Calculated properties

GGA-PBEsol gives the band of the rock of CH3 bonded to N (the 2nd highest in wavenumber of 3 such; 2 modes per cell) at the reacting site after the step O-Mo(NMe2)3* → O-MoH(NMe2)2* + MeN=CH2 (earlier: Mo(NMe2)4 binds at O-H and loses NMe2 as HNMe2) on hydroxylated (101) face of α-cristobalite SiO2 with 4.9 OH nm⁻² present as single silanols (computational cell 1.6 nm² in area) (remark: not checked against measurements; the product may have lower forms; rough, from few k-points) an in-plane IR intensity per cell (x + y) of 3.1 km/mol.